First-principles data

With PET-MAD-S 1.6 (machine-learned potential), we obtain for the (110) surface of TiWN in I41md (7.4 Å film) an E_surf of 3.27 J m⁻².